Computed values

1. Pd2LaGeSb (P4/nmm), (110) face, 4.5 Å film: r²SCAN D(E) averaged from about 0.2 eV below to about 0.2 eV above EF 0.649 states/eV per atom
2. Ga2Zn3Ag2 (C2/m), (100) face, 13.0 Å film: LDA (remark: doubtful) D(E) averaged from about 0.2 eV below to about 0.2 eV above EF 0.346 states/eV per atom